LDA predicts that Mg/Zr co-substituted AlN in the layered hexagonal phase, kept flat, with cation-site fractions of 8.33% and 8.33%, respectively (in-plane cell vectors of the wurtzite phase's (0001) plane scaled by +1% biaxial strain, one special quasi-random Al₄₀Mg₄Zr₄N₄₈ cell) (remark: not checked against measurements) has an energy relative to the wurtzite film of 222.9 meV per formula unit. r2SCAN gives layered hexagonal (held flat) AlN with Zn on 8.33% of the cation sites and Zr on 8.33% of the cation sites (clamped to the wurtzite phase's (0001) plane at +1% biaxial strain, one quasi-random Al40Zn4Zr4N48 cell) (remark: not checked against measurements) an energy relative to the wurtzite film of 297.0 meV per formula unit.